First-principles data

NbOsSb (F-43m, #216) | GGA-PBE | crystal density 11.13 g/cc | ΔE vs. competing phases -48 meV atom⁻¹ | crystal binding energy relative to isolated atoms 6.28 eV/atom
Rb3MoCl6 (R-3, #148) | r2SCAN+U | crystal density 2.87 g/cc | ΔE vs. competing phases -3 meV atom⁻¹
Mg4Pd3Bi (P4/mmm, #123) | GGA-PBE | crystal density 7.04 g/cc | ΔE vs. competing phases 45 meV atom⁻¹ | crystal binding energy relative to isolated atoms 3.00 eV/atom | DOS at the Fermi level 0.30 per eV per atom
RbOH (Amm2) | r²SCAN | crystal density 3.48 g/cc | ΔE vs. competing phases 31 meV atom⁻¹ | crystal binding energy relative to isolated atoms 3.35 eV/atom; vs expt.: RbOH (P21/m): density = 3.202 g/cm³ (284 K)
CoCrO(PO4) (C2/c) | r2SCAN+U | crystal density 4.26 g/cc | ΔE vs. competing phases -2 meV atom⁻¹
NaTlCdTe2 (I-4m2, #119) | r2SCAN+rVV10 | crystal density 6.20 g/cc | ΔE vs. competing phases 83 meV atom⁻¹ | crystal binding energy relative to isolated atoms 2.52 eV/atom
RbCuCl2F (I4/mcm) | r²SCAN | crystal density 3.66 g/cc | ΔE vs. competing phases 24 meV atom⁻¹ | crystal binding energy relative to isolated atoms 3.31 eV/atom
olivine FePO4 (Pnma) | r2SCAN+U | crystal density 3.64 g/cc | ΔE vs. competing phases -23 meV atom⁻¹; vs expt.: density = 3.75 g/cm³ (η, crystal structure)
Cs2BeSiO4 (Cmc2_1, #36) | r2SCAN+rVV10 | crystal density 4.65 g/cc | ΔE vs. competing phases 5 meV atom⁻¹ | crystal binding energy relative to isolated atoms 5.37 eV/atom
SrZnOF2 (Cmcm, #63) | r2SCAN+rVV10 | crystal density 5.32 g/cc | crystal binding energy relative to isolated atoms 4.66 eV/atom
CaAgBi (P6_3mc, #186) | HSE06+D3 | crystal density 7.97 g/cc
Mn3ScN3 (Cmcm, #63) | r²SCAN | crystal density 5.26 g/cc | ΔE vs. competing phases 136 meV atom⁻¹ | crystal binding energy relative to isolated atoms 4.92 eV/atom | DOS at the Fermi level 0.18 per eV per atom
HfOF (I41md) | r²SCAN | crystal density 8.90 g/cc | ΔE vs. competing phases 570 meV atom⁻¹ | crystal binding energy relative to isolated atoms 6.40 eV/atom | DOS at the Fermi level 0.31 per eV per atom
Li2V7O9 (P-1) | r²SCAN | crystal density 5.11 g/cc | crystal binding energy relative to isolated atoms 5.80 eV/atom | DOS at the Fermi level 0.331 per eV per atom
LaBiNi2O6 (C2/m, #12) | r2SCAN+rVV10 | crystal density 6.70 g/cc | ΔE vs. competing phases 157 meV atom⁻¹ | crystal binding energy relative to isolated atoms 5.11 eV/atom
NiCr2O7 (nickel(II) dichromate) (C2, #5) | r2SCAN+U | crystal density 3.45 g/cc | ΔE vs. competing phases 25 meV atom⁻¹
CsNdTe2 (R-3m) | GGA-PBE | crystal density 5.21 g/cc
CuTiF6 (copper(II) hexafluorotitanate) (P4/mmm, #123) | r2SCAN+U | crystal density 3.06 g/cc | ΔE vs. competing phases 131 meV atom⁻¹ | DOS at the Fermi level 0.27 per eV per atom
Pb2CuFeO4 (C2/c) | r²SCAN | crystal density 8.51 g/cc | ΔE vs. competing phases 51 meV atom⁻¹ | crystal binding energy relative to isolated atoms 4.39 eV/atom
ordered GaSb0.5As0.5 (I-42d, #122) | r2SCAN+rVV10 | crystal density 5.51 g/cc | ΔE vs. competing phases 16 meV atom⁻¹ | crystal binding energy relative to isolated atoms 3.29 eV/atom
Pa3P4 (I-43d) | r²SCAN | crystal density 9.52 g/cc | ΔE vs. competing phases -27 meV atom⁻¹ | crystal binding energy relative to isolated atoms 6.03 eV/atom | DOS at the Fermi level 1.37 per eV per atom
ZrFe4Co8 (I4/mmm, #139) | r²SCAN | crystal density 8.32 g/cc | ΔE vs. competing phases 101 meV atom⁻¹ | crystal binding energy relative to isolated atoms 4.89 eV/atom | DOS at the Fermi level 0.78 per eV per atom
LiAuI3Br (Pc, #7) | r2SCAN+rVV10 | crystal density 5.83 g/cc | ΔE vs. competing phases 48 meV atom⁻¹ | crystal binding energy relative to isolated atoms 2.44 eV/atom
NaCu4As2 (R-3m, #166) | r²SCAN | crystal density 6.26 g/cc | ΔE vs. competing phases 2 meV atom⁻¹ | crystal binding energy relative to isolated atoms 3.39 eV/atom | DOS at the Fermi level 0.28 per eV per atom